First-principles data

Ta at the fcc Cu Σ9 (221)[11̄0] symmetric tilt GB, area per solute atom of 0.77 nm²
functional: r2SCAN
remark: this method missed its lab check
lowest segregation energy, referenced to a substitutional site in bulk Cu (negative values favour segregation): -0.31 eV

Ge at the coincidence interface of Cu(111) with Ru(0001), one solute atom per 0.72 nm², matched at 13:12 surface cells, rotated by 16.1°, Ru strained by -2.7% and -2.7%
functional: r2SCAN
remark: not checked against measurements; an idealized interface, with no sites tried inside the Ru
lowest segregation energy, referenced to a substitutional site in bulk Cu (negative values favour segregation): -0.42 eV